Calculated properties

crystal; symmetry; functional; migration barrier E_m for 3D F diffusion by the vacancy mechanism [eV]
Cd4OF6; No. 137; r²SCAN (on a learned potential's structures, which DFT didn't relax again where its forces were small, with any size correction from that potential's own relaxations); 0.30